Computed values

Q: What does MN15-L give for InB3N3P in Amm2 (under 6 GPa)?
A: The density of states within about 0.2 eV of the Fermi energy is 0.277 states/eV per atom.

Q: What does r2SCAN give for Rb2PtF5 in P4/mmm (remark: doubtful: the k-mesh, or the interpolation on it, may be too coarse)?
A: The R(589 nm) is 50.38 %, the RI at 589 nm is 0.188 and the Im(ñ) at 589 nm is 0.323.